DFT results

MoOCl3 adsorbed on Mo(110) precovered with 8.0 Cl per nm², 1.12 nm² cell by r2SCAN+rVV10//rev-vdW-DF2 (remark: the same calculation in rev-vdW-DF2 missed its lab check on clean surfaces; the layer rearranges into a higher form than its reference, and a lower one may exist; an adsorbed state may be short-lived; it may split as it lands) => adsorption energy difference from the bare surface (positive if weaker) 4.78 eV
chd adsorbed on Ru(0001) precovered with 1.3 dmbd per nm², 1.59 nm² cell, chd: 1,3-cyclohexadiene, dmbd: 2,3-dimethylbutadiene by r2SCAN+rVV10//rev-vdW-DF2 (remark: the same calculation in rev-vdW-DF2 missed its lab check on clean surfaces; the clean surface's cell may differ in width) => adsorption energy difference from the bare surface (positive if weaker) 0.39 eV